{"formula": "butanal adsorbed on Co(0001), with a full layer of H in fcc hollows", "case": "coverage 1.19 per nm², intact", "xc": "r2SCAN+rVV10", "remark": "at best metastable, as a reacted form is lower in r2SCAN+rVV10", "deformation energy of the surface [eV]": 0.00, "deformation energy of the adsorbate [eV]": 0.00, "interaction energy of the deformed adsorbate and surface [eV]": -0.46, "nonlocal dispersion term of the adsorption energy [eV]": -0.34}
{"formula": "bare silicon (001) wafer surface, 2×1 reconstructed", "case": "reaction AsH3(g) → AsH2* + H* (dissociative adsorption) at neighbouring atoms of two dimers in one row (bare Si and bare Si), 2.36 nm² cell", "xc": "HSE06-D3(BJ)//r2SCAN+rVV10", "remark": "r2SCAN+rVV10 missed its lab check on barriers; a state with two lone dangling bonds may have a lower, spin-polarized form", "activation barrier (from the adsorbed state) [eV]": 0.31, "transition-state energy (relative to the separated reactants) [eV]": -0.89, "reverse barrier [eV]": 1.53}
{"formula": "AlN(0001), with NH2 on three in four of the top Al atoms and NH3 on the rest", "case": "reaction N-H* + Ru(cymene)(chd) → N-Ru(chd)(cymene·H)* (Ru(cymene)(chd) = (1,3-cyclohexadiene)(p-cymene)ruthenium), 1.00 nm² cell, gas at 10 Pa", "xc": "transition-state theory on optB88-vdW//r2SCAN+rVV10", "remark": "r2SCAN+rVV10 missed its lab check on sticking probabilities; a lower path may exist; crowded by its periodic images; the path runs on past a lower product; the polar slab has an unscreened field; the product can fall back, so it assumes a further step that takes 1 s; with estimated vibrations", "log10 of the net rate per site in s⁻¹, ignoring competing reactions (150 °C)": -28.1, "log10 of the net rate per site in s⁻¹, ignoring competing reactions (250 °C)": -25.7, "log10 of the net rate per site in s⁻¹, ignoring competing reactions (350 °C)": -24.0, "log10 of the net rate per site in s⁻¹, ignoring competing reactions (450 °C)": -22.8}
{"formula": "gas-phase reaction Cu(nacnac)(PH3) → Cu(nacnac) + PH3", "case": "nacnac: N,N'-dimethyl-2,4-pentanediiminato", "xc": "ωB97M(2)//PBE0-D3(BJ)", "remark": "this method missed its lab check", "bond dissociation enthalpy at 298 K [kJ/mol]": 119.1}
{"formula": "the reaction COOH* → CO2* + H* on Rh(211)", "xc": "RPBE//rev-vdW-DF2", "remark": "not checked against measurements", "reaction energy (each species adsorbed separately) [eV]": 0.27}
{"formula": "methylated amorphous SiO2 as a model for SiOCH, with 2.8 Si–CH3 nm⁻² and 1.4 OH nm⁻²", "case": "reaction Ru(tmm)(CO)3 → Ru(tmm)(CO)2* + CO (Ru(tmm)(CO)3 = tricarbonyl(trimethylenemethane)ruthenium) at a full inhibitor layer of butylphosphonic acid (bound by BuPO3H2 + OH* → PC4H10O3* + H2O; 0.7 per nm²), 1.45 nm² cell, gas at 10 Pa", "xc": "transition-state theory on optB88-vdW//r2SCAN+rVV10", "remark": "not checked against measurements; one patch of a glass that a learned potential made; the slab may have a lower form; with estimated vibrations", "Arrhenius activation energy of the reaction from the adsorbed state (250 °C) [eV]": 1.76, "log10 of the rate constant of the reaction from the adsorbed state in s⁻¹ (250 °C)": -3.9, "log10 of the reverse rate constant in s⁻¹ (250 °C)": 12.1, "Arrhenius activation energy of desorption of the gaseous product (250 °C) [eV]": 0.20, "log10 of the rate constant of desorption of the gaseous product in s⁻¹ (250 °C)": 12.1, "log10 of the reaction probability per collision (250 °C)": -15.4}
{"formula": "interstitial C impurity at an asymmetric Σ27 grain boundary in fcc Cu, (1 -4 1)/(-11 -4 5), misorientation 35.4°", "case": "site ranked 35 of 65 from the most stable by a learned potential, 1.23 solute atoms per nm²", "xc": "r²SCAN", "remark": "not checked against measurements", "segregation energy from its most stable site in bulk Cu (negative if bound) [eV]": -0.49}
{"formula": "Al2SiO5 (amorphous)", "case": "one He atom, at one cell's lowest site, centred 2.62 Å from the nearest atom of the undisturbed glass, closest contact He to O 2.64 Å, at rest", "xc": "r2SCAN+rVV10", "remark": "a learned potential made the glass", "harmonic wavenumber of the guest with the glass held still (highest mode) [cm-1]": 240, "harmonic wavenumber of the guest with the glass held still (2nd highest mode) [cm-1]": 190, "harmonic wavenumber of the guest with the glass held still (3rd highest mode) [cm-1]": 110}